Calculated properties

| Compound | System | Functional | Remark | Result |
|---|---|---|---|---|
| amorphous In-Ga-Zn-O (In:Ga:Zn = 3:1:1) | O atom (bonded to 1 In and 2 Ga; 3.92 Å from the defect) at an O vacancy (charge +2; the missing O was bonded to 2 In and 1 Ga; nearest metals Ga at 2.1 Å, In at 2.2 Å, In at 2.3 Å, In at 3.2 Å and Zn at 3.3 Å) | r²SCAN | not checked against measurements; a learned potential made the glass; includes a lasting rearrangement of the glass; without the cell's charged background, about 0.2 eV higher per unit of positive charge; with the core hole its sign may differ | initial-state chemical shift of the O 1s binding energy from its mean in the defect-free film 0.32 eV; defect-induced initial-state shift in the O 1s binding energy of the same atom 0.30 eV |
| AlN | S–vacancy complex (S_N–V_Al), charge -1, spin 1/2, about C1 symmetry, nucleus: S with 3 Al at 2.21 to 2.24 Å, part of the defect, 3.0 Å from the atom with the most spin | HSE06 | - | ³³S quadrupolar coupling constant C_Q 3.83 MHz; asymmetry parameter η 0.54; site spin magnetisation (Voronoi-cell integration) 0.042 electrons; site-projected net spin of s character (PAW sphere) 0.005 electrons; p contribution to the site's PAW-sphere spin magnetisation 0.027 electrons; integrated d spin density inside the atomic PAW sphere 0.001 electrons |